Within revTPSS, Co2PdPtCu4 (space group P4mm) is found to have a total magnetic moment per atom of 0.49 μ_B/atom.

Within DFT-r2SCAN, Sc3InN4 (space group P4/mmm) is found to have a cell volume per atom of 11.8 Å^3/atom.

TiV2As (space group I4/mcm, No. 140) was studied in DFT-PBE, where its ΔHf equals -0.24 eV per atom.

YSc5N6 (space group P-3m1, No. 164) was studied in PET-OMAD-S (machine-learned potential), where its bulk modulus equals 195 GPa.